We ran PBEsol (partly with r²SCAN force constants) + T-matrix and Boltzmann transport on interstitial C in β-Ga2O3 in C2/m (charge +4, no free-carrier scattering, 1e20 defects/cm³) (remark: the same calculation in r2SCAN missed its lab check on dopants that give free carriers; the defect's scattering is probably a little low; rough, as a distortion around the defect is nearly unstable) and found that its mean phonon-defect scattering rate from the force-constant change alone (1.5 THz) is 110 ns⁻¹, its mean phonon-defect scattering rate from the force-constant change alone (2 THz) is 150 ns⁻¹, its mean phonon-defect scattering rate from the force-constant change alone (3 THz) is 230 ns⁻¹, its mean phonon-defect scattering rate from the force-constant change alone (4 THz) is 190 ns⁻¹ and its mean phonon-defect scattering rate from the force-constant change alone (6 THz) is 220 ns⁻¹.
We ran HSE06 (partly with r²SCAN force constants) + T-matrix and Boltzmann transport on K replacing In (K_In) in rhombohedral IGZO in R3m (ordered approximant, net defect charge -2 e, 1×10²⁶ defects/m³, e-ph scattering omitted) (remark: the same calculation in r2SCAN missed its lab check on dopants that give free carriers; the defect's scattering is probably a little low; the real, disordered material conducts heat much less well) and found that its mean phonon-defect scattering rate from the force-constant change alone (0.5 THz) is 0.022 ns⁻¹, its mean phonon-defect scattering rate from the force-constant change alone (1 THz) is 0.36 ns⁻¹, its mean phonon-defect scattering rate from the force-constant change alone (1.5 THz) is 20 ns⁻¹, its mean phonon-defect scattering rate from the force-constant change alone (2 THz) is 11 ns⁻¹, its mean phonon-defect scattering rate from the force-constant change alone (3 THz) is 56 ns⁻¹ and its mean phonon-defect scattering rate from the force-constant change alone (4 THz) is 78 ns⁻¹.
When C replacing O (C_O) in zincite (zinc monoxide) (q = +4, C relaxed off-site to a vacancy–interstitial-like geometry, no electron–phonon scattering, defect density 1e20 cm⁻³) is calculated with HSE06 (partly with r²SCAN force constants) + T-matrix and Boltzmann transport (remark: the same calculation in r2SCAN missed its lab check on dopants that give free carriers; the defect's scattering is probably a little low; from a small supercell, whose images affect the defect strongly; the longest shear waves are probably too slow; rough, as an atom is too loosely held to be harmonic; the force constants are rough), the mean phonon-defect scattering rate from the force-constant change alone (0.5 THz) is 3.5 ns⁻¹ and the mean phonon-defect scattering rate from the force-constant change alone (1 THz) is 190 ns⁻¹.
We ran r²SCAN + T-matrix and Boltzmann transport on Sn replacing As (Sn_As) in zinc-blende gallium monoarsenide (defect charge +1, spin moment 2 μ_B, concentration 1·10²⁰ cm⁻³, neglecting scattering by free electrons and holes) (remark: this method missed its lab check on dopants that give free carriers; the defect's scattering is probably a little low; leaves out scattering by the defect's spin or reorientation; rough, as its electronic state depends on the k-points; sensitive to a small gap between the defect's levels) and found that its mean phonon-defect scattering rate from the force-constant change alone (0.5 THz) is 0.047 ns⁻¹, its mean phonon-defect scattering rate from the force-constant change alone (1 THz) is 1.0 ns⁻¹, its mean phonon-defect scattering rate from the force-constant change alone (1.5 THz) is 9.6 ns⁻¹, its mean phonon-defect scattering rate from the force-constant change alone (2 THz) is 57 ns⁻¹, its mean phonon-defect scattering rate from the force-constant change alone (3 THz) is 58 ns⁻¹ and its mean phonon-defect scattering rate from the force-constant change alone (4 THz) is 11 ns⁻¹.